First-principles data

Crystal & Symmetry & System & Method & Bulk modulus B [GPa] \\
\hline
RhPd7 & Fm-3m & - & SG4 & 216 \\
Ba1 Ge2 Pd1 Rh1 & C2 & - & MACE-MPA-0 (machine-learned potential) & 60 \\
Rb2SnBr2I2 & I4/mmm & - & HSE06 & 14 \\
Ba2RuZnN & P4/mmm & - & GAM & 46 \\
Ga1 Hg2 Na1 S4 & I-42m & on the lattice of AgHg2GaS4 & PBEsol & 65 \\
As1 Pt5 Sc1 & P4/mmm & on the lattice of ScPt5P & HSE06 & 263 \\
Hf1 Li4 S4 & I-42m & - & PBEsol & 27 \\
Cu1 Ga1 Hf1 & P-62m & - & PBEsol & 146 \\